formula & space group & system & theory & result \\
\hline
ordered KLi$_2$As$_{0.5}$Sb$_{0.5}$ & Pmm2 & - & DFT-r2SCAN & formation energy -0.71 eV per atom \\
Cd4SbAsI2 & I-4 & - & AM05 & formation energy -0.26 eV per atom \\
BaZn2BiP & F222 & - & r²SCAN+SOC & density of states within about 0.4 eV of the Fermi level 0.247 states/eV per atom \\
Al3As2Sb & I-4m2 & -4.5% biaxial strain in the (001) plane & DFT-HSE06 & computed smallest direct gap 1.934 eV \\